| Crystal | Space group | System | Functional | Result |
|---|---|---|---|---|
| Ir5Rh4 | Immm, no. 71 | - | r2SCAN+D3(BJ)-ATM+SOC | mean density of states in a window of roughly ±0.2 eV centred on EF 0.999 states/eV per atom |
| Au3InSb2 | I4/mmm, no. 139 | - | vdW-DF | mean density of states in a window of roughly ±0.2 eV centred on EF 0.412 states/eV per atom |
| (0001)-oriented Ca2Pd6Sn surface | P-3m1, no. 164 | slab thickness = 17.9 Å | PBEsol | mean density of states in a window of roughly ±0.2 eV centred on EF 0.365 states/eV per atom |
| VCu2 | P6/mmm | (10-11) surface, 10.0 Å film | HSE06 | mean density of states in a window of roughly ±0.2 eV centred on EF 0.272 states/eV per atom |
| Zr3Fe | P4/mmm | - | PBEsol | mean density of states in a window of roughly ±0.2 eV centred on EF 1.104 states/eV per atom; average band velocity magnitude at EF 3.153 10⁵ m/s; near-EF spin polarization 2.46 %; GH 40.58 GPa; VRH-averaged elastic modulus E 108.8 GPa; C11 195.3 GPa |
| (110)-oriented TaPd surface | P4/nmm, no. 129 | slab thickness = 7.0 Å | PBEsol | mean density of states in a window of roughly ±0.2 eV centred on EF 0.826 states/eV per atom |
| (110)-oriented Sc2PdAg surface | Fm-3m, no. 225 | slab thickness = 4.7 Å | HSE06 | mean density of states in a window of roughly ±0.2 eV centred on EF 0.749 states/eV per atom |
| (100)-oriented BaPt2Zn4 surface | P42/mnm, no. 136 | slab thickness = 3.9 Å | LDA | mean density of states in a window of roughly ±0.2 eV centred on EF 0.254 states/eV per atom |
| (110)-oriented Mn4FePtNi4 surface | P4mm, no. 99 | slab thickness = 4.1 Å | PBEsol | mean density of states in a window of roughly ±0.2 eV centred on EF 0.778 states/eV per atom; near-EF spin polarization -27.79 %; highest spin moment of any atom 3.662 Bohr magnetons |
| TiCoNiCu | P4mm, no. 99 | - | LDA | mean density of states in a window of roughly ±0.2 eV centred on EF 0.548 states/eV per atom; average band velocity magnitude at EF 1.888 10⁵ m/s; highest spin moment of any atom 0.000 Bohr magnetons |
| TaRhP | Pnma | (001) surface, 10.7 Å film | PBEsol | mean density of states in a window of roughly ±0.2 eV centred on EF 0.810 states/eV per atom |
| (11-20)-oriented YScAu2Ga2 surface | P-3m1, no. 164 | slab thickness = 8.8 Å | r²SCAN | mean density of states in a window of roughly ±0.2 eV centred on EF 0.492 states/eV per atom |